Simulation summary

* OZn, Na–S defect pair (NaZn–SO), charge 0, spin 1/2, about C3v symmetry, nucleus: Zn with 4 O at 1.96 to 1.98 Å, 4.58 Å from the atom with the most spin, mean of 6 alike: DD-PBE0 on HSE06 geometries (remark: this charge is never the stable one; the isotropic part lacks core polarization) isotropic part of the zinc-67 hyperfine coupling -2.28 MHz, axial hyperfine parameter b(⁶⁷Zn) (where A∥ = a + 2b) 0.28 MHz